HSE12 gives tetragonal La2Y2Ge2O in I4/mmm, #139 (remark: doubtful: the average over energy may be far from the value at the Fermi level itself, and can even change the other way) a D(E) averaged from about 0.4 eV below to about 0.4 eV above E_F of 0.593 states/eV per atom.
OFR2 predicts that platinum replacing palladium (PtPd) in orthorhombic BaPdZn2 in Cmcm, #63 (1 of 8 replaced) has a D(E) averaged from about 0.4 eV below to about 0.4 eV above E_F of 0.492 states/eV per atom.
DFT-r2SCAN predicts that Sn substituting for In in Zr2InC in R-3m (1 in 7) has a D(E) averaged from about 0.4 eV below to about 0.4 eV above E_F of 0.281 states/eV per atom.
DFT-HSE06 gives a neutral magnesium-site vacancy (VMg) (next to 8 Mg, 2 Sr and 2 Zn) in orthorhombic SrMg4Zn in Pmma, #51 (supercell of 24 atoms) a D(E) averaged from about 0.4 eV below to about 0.4 eV above E_F of 0.431 states/eV per atom.
mBEEF gives indium replacing scandium (InSc) (site 1 of 3) in rhombohedral Sc5Ti3N8 in R-3m, #166 (10% In substitution) a D(E) averaged from about 0.4 eV below to about 0.4 eV above E_F of 0.261 states/eV per atom.
r2SCAN+SOC predicts that a neutral zinc-on-gallium antisite (ZnGa) (site 1 of 5) in tetragonal Ca2ZnGa7 in P-4m2, #115 (supercell of 30 atoms) has a D(E) averaged from about 0.4 eV below to about 0.4 eV above E_F of 0.236 states/eV per atom.
DFT-PBEsol predicts that nickel replacing palladium (NiPd) in monoclinic YPdAs2 in C2/m, #12 (1 of 8 replaced) (remark: doubtful: this method may have relaxed the cell to another structure than the given one) has a D(E) averaged from about 0.4 eV below to about 0.4 eV above E_F of 0.630 states/eV per atom.
DFT-r2SCAN gives a neutral Ge-on-Cu antisite (8-fold site) in Ca2Cu3AlGe4 in P-4m2 (30-atom cell) a D(E) averaged from about 0.4 eV below to about 0.4 eV above E_F of 0.222 states/eV per atom.
mBEEF predicts that hexagonal Ti2Ir2SiGe in P-6m2, #187 has a D(E) averaged from about 0.4 eV below to about 0.4 eV above E_F of 0.618 states/eV per atom.
DFT-HSE06 predicts that the neutral oxygen interstitial (O_i) in hexagonal PtNi6Sn in P-6m2, #187 (supercell of 24 atoms) (remark: doubtful: the cells may be in different spin or electronic states, so their differences needn't come from the stated change) has a D(E) averaged from about 0.4 eV below to about 0.4 eV above E_F of 0.294 states/eV per atom, a spin polarisation near the Fermi level of -12.38 %, a M_tot per cell of 12.84 μ_B and a highest spin moment of any atom of 0.879 μ_B.
r2SCAN+rVV10 gives V substituting for Cr in Ti2CrIr2CoGa2 in P-4m2 (1 in 4) a D(E) averaged from about 0.4 eV below to about 0.4 eV above E_F of 0.421 states/eV per atom, a spin polarisation near the Fermi level of -1.18 %, a M_tot per cell of 16.67 μ_B and a highest spin moment of any atom of 2.923 μ_B.
DFT-r2SCAN gives germanium replacing arsenic (GeAs) (next to 1 Ga and 3 In) in triclinic In5GaN4As2 in P1, #1 (1 of 4 replaced) a D(E) averaged from about 0.4 eV below to about 0.4 eV above E_F of 0.067 states/eV per atom.
MS-B86bl gives molybdenum replacing yttrium (MoY) (site 2 of 2) in tetragonal YSi3 in I4/mmm, #139 (6.25% Mo substitution) a D(E) averaged from about 0.4 eV below to about 0.4 eV above E_F of 0.345 states/eV per atom.
DFT-HSE06 gives the neutral hydrogen interstitial (H_i) in rhombohedral La3Y5S8 in R-3m, #166 (supercell of 32 atoms) a D(E) averaged from about 0.4 eV below to about 0.4 eV above E_F of 0.391 states/eV per atom.
GAM predicts that Fe2NiGa in P4/mmm has a D(E) averaged from about 0.4 eV below to about 0.4 eV above E_F of 0.721 states/eV per atom, a spin polarisation near the Fermi level of -57.81 % and a highest spin moment of any atom of 2.612 μ_B.
vdW-DF-cx gives hexagonal TaW2 in P6_3/mmc, #194 a D(E) averaged from about 0.4 eV below to about 0.4 eV above E_F of 0.836 states/eV per atom.